Crystal, Symmetry, Functional, Volume [Å³ per atom]
CsRbMgPb, P4/nmm, r2SCAN meta-GGA, 52.6